Calculations on interstitial H in amorphous Ga-Zn oxide (Ga:Zn = 1:2) (156-atom sample no. 3, Fermi level at the conduction band minimum, against ½H2) with HSE06 hybrid DFT (remark: a learned potential made the glass; the activation energy is too high, to judge by measurements) yield a combined formation (lowest) and long-range migration energy, E_f + E_b, in the +1 charge state of 0.65 eV.

Calculations on H at an interstitial site in amorphous In-Ga oxide (In:Ga = 3:1 at. ratio) (model 7 (180 atoms/cell), Fermi level at E_C, reservoir ½H₂) with DD-PBE0 (remark: a learned potential made the glass; the activation energy is too high, to judge by measurements) yield a combined formation (lowest) and long-range migration energy, E_f + E_b, in the +1 charge state of 0.28 eV.

Calculations on H at an interstitial site in amorphous In-Ga oxide (In:Ga = 1:2 at. ratio) (mean over samples, E_F = E_c, versus ½H₂) with HSE06 hybrid DFT (remark: a learned potential made the glass; the activation energy is too high, to judge by measurements) yield a combined formation (lowest) and long-range migration energy, E_f + E_b, in the +1 charge state of 0.49 eV.

With HSE06 (relaxed in HSE06), we obtain for H at an interstitial site in amorphous In-Sn oxide (In:Sn = 5:1 at. ratio) (mean over samples, E_F = E_c, versus ½H₂) (remark: a learned potential made the glass; the activation energy is too high, to judge by measurements on In-Ga-Zn oxides) a combined formation (lowest) and long-range migration energy, E_f + E_b, in the +1 charge state of -0.34 eV.

Calculations on hydrogen interstitial (H_i) in a-In-Ga-Zn-O with In:Ga:Zn = 5:1:3 (model 2 (168 atoms/cell), Fermi level at E_C, reservoir ½H₂) with HISS (remark: a learned potential made the glass; the activation energy is too high, to judge by measurements) yield a combined formation (lowest) and long-range migration energy, E_f + E_b, in the +1 charge state of 0.39 eV.

With HSE06 (relaxed in HSE06), we obtain for an O vacancy in amorphous Ga2O3 (180-atom sample no. 1, Fermi level at the conduction band minimum, against ½O2) (remark: a learned potential made the glass; not checked against measurements) a combined formation (lowest) and long-range migration energy, E_f + E_b, in the +2 charge state of 5.70 eV.

Calculations on hydrogen interstitial (H_i) in a-In-Ga-Zn-O with In:Ga:Zn = 10:1:1 (model 1 (177 atoms/cell), Fermi level at E_C, reservoir ½H₂) with DD-PBE0 (remark: a learned potential made the glass; the activation energy is too high, to judge by measurements) yield a combined formation (lowest) and long-range migration energy, E_f + E_b, in the +1 charge state of 0.11 eV.

With HISS, we obtain for hydrogen interstitial (H_i) in a-In-Si-Zn-O with In:Si:Zn = 3:1:2 (mean over samples, E_F = E_c, versus ½H₂) (remark: a learned potential made the glass; the activation energy is too high, to judge by measurements on In-Ga-Zn oxides) a combined formation (lowest) and long-range migration energy, E_f + E_b, in the +1 charge state of 0.59 eV.